When the reaction Ru(dmbd)(CO)3 → Ru(dmbd)(CO)2* + CO* (Ru(dmbd)(CO)3 = tricarbonyl(2,3-dimethylbutadiene)ruthenium) at a full inhibitor layer of acetic acid (bound by AcOH → C2H3O2* + ½ H2; 6.7 per nm²), less one molecule per cell, on bare Cu(111) surface (1.48 nm² surface unit cell, gas-phase pressure of 10 Pa) is calculated with transition-state theory on r2SCAN+rVV10 (remark: not checked against measurements; a higher saddle may lie on the way; a surface atom is drawn up, over an unknown barrier; an unconfirmed saddle; with estimated vibrations), the log10 of the prefactor of the reaction from the adsorbed state in s⁻¹ at 250 °C is 11.1 and the log10 of the rate constant from the adsorbed state in s⁻¹ at 250 °C is -13.5. When a free-standing (001) film of 2 cation layers cut from polar orthorhombic (Pca21) ZrO2 (polar axis c, in-plane lattice relaxed, with areas as cut, bare, faces named by its polarization as cut) is calculated with r2SCAN on r2SCAN+rVV10 geometries (remark: not checked against measurements), the energy of the parent bulk crystal relative to the bulk monoclinic (P21/c) phase is 50.0 meV per cation.